Simulation summary

| Crystal | Symmetry | Case | Functional | Remark | Result |
|---|---|---|---|---|---|
| Pt7Ag5 | P2/m | (100) surface, 17.8 Å film | HSE | doubtful: it includes the strain energy of another functional's geometry | surface energy σ 1.6 J/m2 |
| double perovskite NaMgLaTeO$_6$ | - | cesium substitutional on sodium, substituted fraction x = 1/4 | DD-r²SCANH | - | computed widest DOS gap near the Fermi level E$_F$ 5.498 eV; computed E$_{gap}$ (HOMO-LUMO) 5.498 eV |
| TiPt$_9$Pd$_2$ | P4/mmm, no. 123 | indium substitutional on palladium, substituted fraction x = 1/4 | TM | doubtful: it includes the strain energy of another functional's geometry | substitutional energy -1.3 eV |
| Pt6Ni5Al | C2/m | - | BEEF-vdW | - | magnetic moment per atom 0.4 μB per atom |
| CaYPt2 | Fm-3m | (110) surface, 4.9 Å film | r²SCAN+SOC | doubtful: it includes the strain energy of another functional's geometry | surface energy σ 0.9 J/m2 |
| Y$_4$ScSiTe$_5$ | C2/m, no. 12 | - | BEEF-vdW | doubtful: it includes the strain energy of another functional's geometry | mixing enthalpy with respect to C2/m Sc$_5$SiTe$_5$ and C2/m Y$_5$SiTe$_5$ 20.30 meV/atom |
| Ba$_2$ZnBi$_2$ | Cmc2$_1$, no. 36 | (100)-oriented surface, film thickness 9.7 Å | DFT-LDA | - | ionization potential 3.7 eV |
| Ru$_5$Pt$_7$ | Cm, no. 8 | neutral vacant platinum site (site 4 of 7), 36 atoms/cell | HSE | - | density of states within about 0.4 eV of the Fermi energy 0.729 states/eV per atom |
| Zr$_3$IrGa$_5$ | P$\bar{6}$2m, no. 189 | (10$\bar{1}$0)-oriented surface, film thickness 17.2 Å | r²SCAN | - | density of states within about 0.2 eV of the Fermi energy 0.298 states/eV per atom |
| SnPbSi$_8$Ge$_8$C$_2$ | P1, no. 1 | - | HSE | - | cell volume per atom 20 Å3/atom |
| K4ZnSb2 | R-3m | (10-10) surface, 5.1 Å film | GGA-PBEsol | - | EA 1.6 eV |
| Mg$_2$RuPt$_9$ | P4/mmm, no. 123 | neutral vacant magnesium site, 24 atoms/cell | HSE | - | density of states within about 0.4 eV of the Fermi energy 0.640 states/eV per atom |